First-principles data

Calculations on ZrY2O2 (I4/mmm, no. 139) with LDA yield a ΔEf of -2.20 eV/atom.
With MACE-MPA-0 (machine-learned potential), we obtain for Ni3B (I-42m, no. 121) a ΔEf of -0.22 eV/atom. Measurements on Ni3B (orthorhombic, Pnma) find a formation enthalpy of -88.9 kJ/mol (298 K).
Calculations on Al2W3Mo2Ta (C2, no. 5) with r2SCAN yield a ΔEf of -0.18 eV/atom.
With RPA@r2SCAN, we obtain for Zn2Ni2NbTi (P-3m1, no. 164) a ΔEf of -0.27 eV/atom.
Calculations on AlZnCuSe3 (Cm, no. 8) with HSE06 yield a ΔEf of -0.82 eV/atom.
Calculations on W2TaHfC4 (C2/m, no. 12) with PET-OMat-S (machine-learned potential) yield a ΔEf of -0.35 eV/atom.
Calculations on Ca4SbSe2Cl (I4/mmm, no. 139) with HSE06 yield a ΔEf of -1.90 eV/atom.
Calculations on BaCuOH (P4/nmm, no. 129) with MACE-MPA-0 (machine-learned potential) yield a ΔEf of -1.16 eV/atom.